Calculated properties

bare Ir(111) surface, ordered monolayer of the thiol C6H6S (R-SH → RS* + ½ H2, R = phenyl), areal density 5.24 nm⁻², 2-molecule supercell by r2SCAN+rVV10 on rev-vdW-DF2 geometries (remark: not checked against measurements) => work function of the uncoated surface 5.65 eV